Computed values

wurtzite-type AlN with scandium substituted on 37.5% of the cation sites, stress-free, one Al30Sc18N48 SQS, homogeneous ferroelectric reversal along the path through the layered-hexagonal nonpolar reference by r2SCAN (remark: the same calculation in r2SCAN+rVV10 missed its lab check; probably an upper bound; real films switch at far lower fields) → theoretical intrinsic coercivity from the steepest slope of the polarization-reversal path, forward 11.0 MV/cm, intrinsic E_c from the steepest slope of the path (backward) 11.1 MV/cm